First-principles data

## Y2RhSn (100) [P2_1/m, monoclinic], 11.6 Å thick
PBEsol results
average DOS within approximately ±0.2 eV of the Fermi level: 0.739 states/eV per atom

## LaPtGa3 (100) [I4mm, tetragonal], 6.5 Å thick
r²SCAN results
γ_surf: 1.23 J/m²

## VAs4 [C2/c, monoclinic]
r²SCAN results
average DOS within approximately ±0.4 eV of the Fermi level: 0.474 states/eV per atom

## LaCo2Zn5 (010) [Immm, orthorhombic], 7.2 Å thick
r2SCAN+rVV10 results
E_vac − EF: 4.14 eV

## Sc2Al3Si2 [C2/m, monoclinic]
r²SCAN results
mean interatomic distance between silicon and its 9 nearest neighbouring atoms: 2.687 angstrom

## SrPdNiZn (11-20) [R3m, rhombohedral], 8.5 Å thick
PBEsol results
γ_surf: 1.15 J/m²

## cotunnite HfO2 [Pnma], Gd substituting for Hf, 12.5% Gd
PBEsol+U results
remark: doubtful
total spin magnetic moment of the cell: 7.085 μ_B
max. atomic spin moment ms: 6.846 μ_B

## VWMoGe6 [Fmm2, orthorhombic]
MS0 results
remark: doubtful: it includes the strain energy of another functional's geometry
ΔEf: -0.16 eV atom⁻¹

## Ti8Ru5Ir [P1, triclinic]
HSE06 results
remark: doubtful: it includes the strain energy of another functional's geometry
Ti4Ir3–Ti4Ru3 mixing energy (R-3 endmembers as reference): -28.27 meV per atom

## RbAuC2 [P4/mmm], neutral Rb interstitial, 32-atom cell, from the pure elements
HSE06 results
remark: doubtful: it includes the strain energy of another functional's geometry
E_f: 0.51 eV

## Ca2FeO3Br [P4/nmm, tetragonal], 2D form, number of layers: 2
rVV10 results
remark: not the ground state
average DOS within approximately ±0.2 eV of the Fermi level: 0.460 states/eV per atom
electron spin polarization in an energy window around EF: -77.71 %
max. atomic spin moment ms: 3.303 μ_B

## Tl3CdBi [P21/m]
HISS results
average DOS within approximately ±0.4 eV of the Fermi level: 0.383 states/eV per atom

## ScTiCu4Al2 [P4/mmm, tetragonal], V_Sc^× defect, 32 atoms per supercell, pure elements as reference
r2SCAN+rVV10 results
E_f: 2.87 eV

## Cu2NiAu3Ag3In6 [R3]
BLYP results
remark: doubtful
average DOS within approximately ±0.4 eV of the Fermi level: 0.326 states/eV per atom

## BeHgZnTe3 (010) [Imm2, orthorhombic], 6.4 Å thick
HSE06 results
γ_surf: 0.26 J/m²

## Mg3Zr2Ga3 [Pmmm, orthorhombic], V_Zr^× defect, 32 atoms per supercell, pure elements as reference
r²SCAN results
E_f: 2.15 eV

## GaAl3AsSb3 (11-20) [P3m1, trigonal], 4.3 Å thick
PBEsol results
electron affinity χ: 3.85 eV

## Zr2TiFe2Cu [I4/mmm]
PET-OMat-S (machine-learned potential) results
ΔEf: -0.19 eV atom⁻¹

## MoAs (11-20) [P-6m2, hexagonal], 6.6 Å thick
HSE06 results
remark: doubtful: it includes the strain energy of another functional's geometry
γ_surf: 2.12 J/m²

## cubic PdSe2 (001), 12.5 Å thick
LDA results
remark: doubtful: it includes the strain energy of another functional's geometry
γ_surf: 0.69 J/m²

## InGa2Te3 [Cm, monoclinic], 2D form, layer number N = 1
HSE06+D3(BJ) results
IP: 5.45 eV

## Hf4IrAs [P4/mcc]
r2SCAN+SOC results
average DOS within approximately ±0.4 eV of the Fermi level: 0.784 states/eV per atom

## BaMg2MnSe4 [P2_1/m, monoclinic], V_Ba^× defect, supercell of 32 atoms
N12 results
remark: doubtful: the moment doesn't fit the electron count, so bands are partly filled on this k-mesh
total spin magnetic moment of the cell: 1.333 μ_B
max. atomic spin moment ms: 3.851 μ_B

## V3C (010) [Pnma, orthorhombic], 13.1 Å thick
HISS results
calculated band gap Eg: 0.00 eV